First-principles data

- MgSnN$_{2}$ [No. 122], substitutional gallium on the tin site, 1 in 8: LAK (remark: doubtful: the moment doesn't fit the electron count, so bands are partly filled on this k-mesh) total spin magnetic moment of the cell 0.627 μB, largest atomic spin magnetic moment 0.088 μB
- ZnGaAlS4 [I-4], Cu substituting for Zn, 1 in 5: MS-PBEl total spin magnetic moment of the cell 1 μB, largest atomic spin magnetic moment 0.435 μB
- In$_{7}$P$_{6}$As [No. 160], substitutional lead on the indium site (site 2 of 7), 1 in 21: DFT (r2SCAN) (remark: doubtful) total spin magnetic moment of the cell 0.112 μB, largest atomic spin magnetic moment 0.018 μB
- cubic BaSi$_{2}$, substitutional titanium on the barium site, 1 in 8: DFT (LDA) (remark: doubtful: the moment doesn't fit the electron count, so bands are partly filled on this k-mesh) total spin magnetic moment of the cell 1.59 μB, largest atomic spin magnetic moment 0.818 μB